A (131)-oriented surface of YNi4Si (yttrium nickel silicide) [Cmmm] (non-spin-polarized) was studied in r²SCAN, where its electron work function equals 4.14 eV.
A (01-18)-oriented surface of LuPa3N4 (lutetium protactinium nitride) [R-3m] was studied in r²SCAN, where its electron work function equals 2.33 eV.
Within r²SCAN, a (10-10)-oriented surface of Ni2Al2Si (nickel aluminum silicide) [P-3m1] (non-spin-polarized) is found to have an electron work function of 4.88 eV.
Within r²SCAN, the intermetallic MgRh2Sn2 (10-11) surface [P-3m1] is found to have an electron work function of 4.37 eV.
Within r²SCAN, a (010)-oriented surface of Ti8O15 (titanium oxide) [C2/m] is found to have an electron work function of 4.00 eV.
the intermetallic MgRh2Ga (10-11) surface [P6_3/mmc] was studied in r²SCAN, where its electron work function equals 4.11 eV.
A (112)-oriented surface of Ba2AgSi3 (barium silver silicide) [Fddd] was studied in r²SCAN, where its electron work function equals 3.02 eV.
Within r²SCAN, the intermetallic TiW3 (112) surface [Immm] is found to have an electron work function of 4.80 eV.
A (110)-oriented surface of Hf2N (hafnium nitride) [Pnnm] was studied in r²SCAN, where its electron work function equals 3.57 eV.
A (0001)-oriented surface of W2Pt2C (tungsten platinum carbide) [P-3m1] was studied in r²SCAN, where its electron work function equals 4.80 eV.
Within r²SCAN, the (001) surface of Ti4TaN5 [I4/m] is found to have an electron work function of 2.78 eV.
the intermetallic ZrCu4Zn (110) surface [F-43m] was studied in r²SCAN, where its electron work function equals 4.48 eV.
Within GGA-PBEsol, the (10-10) surface of Sc3Hf2B4N3 [P63mc] is found to have an electron work function of 3.37 eV.
Within r²SCAN, the (221) surface of LiIrAl2 [Fm-3m] is found to have an electron work function of 3.88 eV.
Within r²SCAN, a (100)-oriented surface of Zr4N5 (zirconium nitride) [I4/m] is found to have an electron work function of 2.26 eV.
Within r²SCAN, a (2-10)-oriented surface of Ta5W4C10 (tantalum tungsten carbide) [P-1] is found to have an electron work function of 3.99 eV.